Calculated properties

formula & system & functional & a$_{iso}$(¹¹B) [MHz] & dipolar hyperfine coupling T of ¹¹B (A∥ = a$_{iso}$ + 2T) [MHz] & nuclear quadrupole coupling constant of ¹¹B [MHz] & atomic spin population (Voronoi partitioning) [electrons] \\
\hline
zinc-blende BN & substitutional O impurity at the N site complexed with a B vacancy defect, charge -1, spin 1/2, about Cs symmetry, nucleus: B with 4 N at 1.52 to 1.59 Å, 1.52 Å from the atom with the most spin, mean of 2 alike & PBEsol on HSE06 geometries & -10.2 & 2.14 & -0.60 & 0.001 \\